DD-RSH-CAM gives a phosphorus atom occupying an oxygen lattice site in MgAl2O4 spinel a distance from the P atom to its nearest neighbour, Al (charge -1) of 2.22 Å and a displacement of the P atom from the lattice site (charge -1) of 0.38 Å.